DFT results

We ran optB88-vdW on MgSnO3 in P21/m (-2.4% uniaxial strain along [010]) and found that its atomic volume is 13.7 Å³/atom.
When Mg3Y2Mn in P4/mmm is calculated with DFT-r2SCAN (remark: doubtful: it relaxed to a cell whose proportions differ from the given one's by over 8%), the net magnetization is 0.62 μ_B/atom.